monoclinic Sn5Se7 (space group No. 12) | HLE17 (remark: doubtful: the average over energy may be far from the value at the Fermi level itself, and can even change the other way) | density of states within about 0.4 eV of the Fermi level 0.288 states/eV per atom
Ca2CoNi3 (space group C2/m) | HSE (remark: doubtful: the cell isn't fully relaxed) | density of states within about 0.4 eV of the Fermi level 0.299 states/eV per atom | spin polarisation near the Fermi level -0.78 % | largest spin moment on one atom 2.085 μB
cubic RhFe7Mn4Si4 (space group No. 215) | MS-PBEl | density of states within about 0.4 eV of the Fermi level 0.610 states/eV per atom | spin polarisation near the Fermi level 96.73 % | largest spin moment on one atom 2.699 μB
orthorhombic VNb4B6 (space group No. 65) | r²SCAN | density of states within about 0.4 eV of the Fermi level 0.316 states/eV per atom